DFT results

L12 ZrRh3 [Pm-3m] (r2SCAN lattice parameters and atomic positions) was studied in r²SCAN+SOC + Boltzmann transport with a constant mean free path (remark: the same calculation in r2SCAN missed its lab check), where its Hall carrier density at 295 K from the absolute value of the average Hall coefficient equals 5.15 ×10²² cm⁻³ and its Hall mobility per nanometre of carrier mean free path (T = 295 K) equals 1.63 cm2/V·s.

YAl [Pm-3m] (r2SCAN structure) was studied in PBEsol + Boltzmann transport with a constant mean free path (remark: the same calculation in r2SCAN missed its lab check), where its Hall carrier density at 295 K from the absolute value of the average Hall coefficient equals 1.34 ×10²² cm⁻³ and its Hall mobility per nanometre of carrier mean free path (T = 295 K) equals 2.12 cm2/V·s.

Zr2SnC MAX phase [P63/mmc] (r2SCAN structure) was studied in PBEsol + Boltzmann transport with a constant mean free path (remark: the same calculation in r2SCAN missed its lab check), where its Hall carrier density at 295 K from the absolute value of the average Hall coefficient equals 3.35 ×10²² cm⁻³ and its Hall mobility per nanometre of carrier mean free path (T = 295 K) equals 1.24 cm2/V·s.

Within HSE06 + Boltzmann transport with a constant mean free path, hexagonal LaTiGe3 [P63/mmc] (r2SCAN lattice parameters and atomic positions) (remark: the same calculation in r2SCAN missed its lab check) is found to have a Hall carrier density at 295 K from the absolute value of the average Hall coefficient of 1.00 ×10²² cm⁻³ and a Hall mobility per nanometre of carrier mean free path (T = 295 K) of 2.01 cm2/V·s.

C15 CaPd2 (r2SCAN lattice parameters and atomic positions) was studied in LAK + Boltzmann transport with a constant mean free path (remark: the same calculation in r2SCAN missed its lab check), where its Hall carrier density at 295 K from the absolute value of the average Hall coefficient equals 2.11 ×10²² cm⁻³ and its Hall mobility per nanometre of carrier mean free path (T = 295 K) equals 1.59 cm2/V·s.

pyrite-type RhTe2 (r2SCAN lattice parameters and atomic positions) was studied in r²SCAN+SOC + Boltzmann transport with a constant mean free path (remark: the same calculation in r2SCAN missed its lab check), where its Hall carrier density at 295 K from the absolute value of the average Hall coefficient equals 2.85 ×10²² cm⁻³ and its Hall mobility per nanometre of carrier mean free path (T = 295 K) equals 1.42 cm2/V·s.

hexagonal LuPdSn [P-62m] (r2SCAN lattice parameters and atomic positions) was studied in HSE06 + Boltzmann transport with a constant mean free path (remark: the same calculation in r2SCAN missed its lab check; so anisotropic that a polycrystal's value can lie far from the mean), where its Hall carrier density at 295 K from the absolute value of the average Hall coefficient equals 0.655 ×10²² cm⁻³ and its Hall mobility per nanometre of carrier mean free path (T = 295 K) equals 4.28 cm2/V·s.

orthorhombic Ba3Hg10In [Immm] (r2SCAN-optimized geometry with lattice parameters a < b < c) was studied in r²SCAN + Boltzmann transport with a constant mean free path (remark: this method missed its lab check; the bands' parts of the mean Hall coefficient nearly cancel, so unequal scattering could change even its sign), where its Hall carrier density at 295 K from the absolute value of the average Hall coefficient equals 11.0 ×10²² cm⁻³ and its Hall mobility per nanometre of carrier mean free path (T = 295 K) equals 0.202 cm2/V·s.

hexagonal Cu3Sn [P63/mmc] (r2SCAN lattice parameters and atomic positions) was studied in LAK + Boltzmann transport with a constant mean free path (remark: the same calculation in r2SCAN missed its lab check), where its Hall carrier density at 295 K from the absolute value of the average Hall coefficient equals 3.75 ×10²² cm⁻³ and its Hall mobility per nanometre of carrier mean free path (T = 295 K) equals 1.69 cm2/V·s.

Within PBEsol + Boltzmann transport with a constant mean free path, ScAlGe [Cmcm] (r2SCAN structure, axes a < c < b) (remark: the same calculation in r2SCAN missed its lab check) is found to have a Hall carrier density at 295 K from the absolute value of the average Hall coefficient of 1.79 ×10²² cm⁻³ and a Hall mobility per nanometre of carrier mean free path (T = 295 K) of 1.79 cm2/V·s.

Within r²SCAN + Boltzmann transport with a constant mean free path, hexagonal HfRuGe [P-62m] (r2SCAN lattice parameters and atomic positions) (remark: this method missed its lab check; so anisotropic that a polycrystal's value can lie far from the mean) is found to have a Hall carrier density at 295 K from the absolute value of the average Hall coefficient of 0.703 ×10²² cm⁻³.

Within r²SCAN+SOC + Boltzmann transport with a constant mean free path, hexagonal Re7B3 [P63mc] (r2SCAN lattice parameters and atomic positions) (remark: the same calculation in r2SCAN missed its lab check) is found to have a Hall carrier density at 295 K from the absolute value of the average Hall coefficient of 6.28 ×10²² cm⁻³ and a Hall mobility per nanometre of carrier mean free path (T = 295 K) of 0.589 cm2/V·s.